B3LYP-D4/C-PCM gives the first transition state in the aqueous cleavage of the Si-O bond of Si(OSi(OH)3)2F-OSi(OH)3 (a cluster model of SiO2) by H3PO4 (3 further explicit waters, etchant at 1 mol/L, associative path; at this point: Si-O forms) a distance between the central Si and the leaving O of 1.624 angstrom, an imag. freq. (abs. value) of 76 cm⁻¹, a forming Si–O bond distance of 2.285 angstrom and an angle θ between the incipient bond and the bond to the leaving group (LG) of 80 deg.